DFT results

Calculations on K2TeO3 (P63) with PBE yield a net magnetic moment μ of 0.00 μB per atom. Calculations on SrZnAl (P6_3/mmc) with r2SCAN yield a net magnetic moment μ of 0.00 μB per atom. Calculations on ordered Ba0.5Ca0.5TcO3 (Pmn2_1) with r2SCAN yield a net magnetic moment μ of 0.00 μB per atom. Calculations on AcPt2Tl (Pmma) with r2SCAN yield a net magnetic moment μ of 0.00 μB per atom. With r2SCAN+rVV10, we obtain for Cs2SnSe3 (C2/m) a net magnetic moment μ of 0.00 μB per atom. With r2SCAN+rVV10, we obtain for yttrium oxyhydroxide (Pca2_1) a net magnetic moment μ of 0.00 μB per atom. With r2SCAN, we obtain for Ca2PdGe2 (C2/m) a net magnetic moment μ of 0.00 μB per atom. With r2SCAN, we obtain for LiFe2N2 (P-4m2) a net magnetic moment μ of 0.00 μB per atom. With r2SCAN, we obtain for Ni2GaOF5 (I4_1md) a net magnetic moment μ of 0.00 μB per atom. With r2SCAN+U, we obtain for Sr3MnAsF5 (R3m) a net magnetic moment μ of 0.00 μB per atom. Calculations on YIr2B2 (Fddd) with PBE yield a net magnetic moment μ of 0.00 μB per atom. Calculations on NaTaS2 (P63/mmc) with r2SCAN yield a net magnetic moment μ of 0.00 μB per atom. Calculations on Rb2C6I (P-3m1) with r2SCAN yield a net magnetic moment μ of 0.00 μB per atom. With r2SCAN+rVV10, we obtain for Mg3PN (Imma) a net magnetic moment μ of 0.00 μB per atom. Calculations on MoSi3N4F4 (P-3) with r2SCAN+rVV10 yield a net magnetic moment μ of 0.00 μB per atom. Calculations on NiMnAc2O6 (Fm-3m) with PBE+U yield a net magnetic moment μ of 0.50 μB per atom.